Q: What does r2SCAN ΔSCF on r2SCAN+rVV10 geometries give for a surface Zr atom (bonded to 6 O, and to O of the adsorbate; 1.3 Å below the adsorbate-free surface's top heavy atom) beside intact adsorbed EtCOOH on clean (-111) face of ZrO2 in the monoclinic phase (coverage 0.75 per nm²) (remark: its lab check passed, but had no case like this; its calibration, in a metal, may not carry over; at best metastable, as a reacted form is lower; a bond of the surface opens; less sure for a transition metal in a compound)?
A: The binding energy E_b of the zirconium 3d5/2 level with respect to the vacuum level of the surface without adsorbates (calibrated to one measured line) is 186.82 eV.

Task: estimate the HSE06 ΔSCF on r2SCAN+rVV10 geometries result for a Zr atom (in a molecule with no bond to the surface; bonded to 3 N and 5 C) of intact adsorbed ZrCp(NMe2)3 on (0001) surface of β-Si3N4 with NH2 and NH coverages of 6.0 and 6.0 nm⁻² (coverage 0.67 per nm²) (remark: its lab check passed, but had no case like this; its calibration, in a metal, may not carry over; less sure for a transition metal in a compound).
Answer: binding energy E_b of the zirconium 3d5/2 level with respect to the vacuum level of the surface without adsorbates (calibrated to one measured line) 184.86 eV

Task: estimate the r2SCAN ΔSCF on r2SCAN+rVV10 geometries result for a Zr atom (in C6H18N3Zr; bonded to 3 N, and to 2 N of the surface) of the adsorbed product of the step N-H* + Zr(NMe2)4 → N-Zr(NMe2)3* + HNMe2 on α-cristobalite SiO2(101) surface with 4.9 NH2 groups per nm² (coverage 0.61 per nm²) (remark: its lab check passed, but had no case like this; one of several forms of this termination; the surface is metastable, as it has a lower form; its calibration, in a metal, may not carry over; the product may have lower forms; less sure for a transition metal in a compound).
Answer: binding energy E_b of the zirconium 3d5/2 level with respect to the vacuum level of the surface without adsorbates (calibrated to one measured line) 184.71 eV

Q: What does PBEsol ΔSCF on r2SCAN+rVV10 geometries give for a Zr atom (in C9H17N2Zr; bonded to 2 N and 5 C, and to O of the surface) of the adsorbed product of the step O-H* + ZrCp(NMe2)3 → O-Zr(C5H5)(NMe2)2* + HNMe2 on hydroxylated bixbyite In2O3(111) substrate with 3.4 × 10¹⁴ bridging OH groups/cm² (coverage 0.56 per nm²) (remark: its lab check passed, but had no case like this; its calibration, in a metal, may not carry over; the product may have lower forms; less sure for a transition metal in a compound)?
A: The binding energy E_b of the zirconium 3d5/2 level with respect to the vacuum level of the surface without adsorbates (calibrated to one measured line) is 185.15 eV.

Q: What does HSE06 ΔSCF on r2SCAN+rVV10 geometries give for a Zr atom (bonded to 4 N, and to O of the surface) of intact adsorbed Zr(NMe2)4 on a-Al2O3 functionalized with OH at 7.2 groups/nm² (coverage 0.45 per nm²) (remark: its lab check passed, but had no case like this; one small patch, and a learned potential made the glass; the surface is metastable, as it has a lower form; its calibration, in a metal, may not carry over; at best metastable, as a reacted form is lower; less sure for a transition metal in a compound)?
A: The binding energy E_b of the zirconium 3d5/2 level with respect to the vacuum level of the surface without adsorbates (calibrated to one measured line) is 185.87 eV.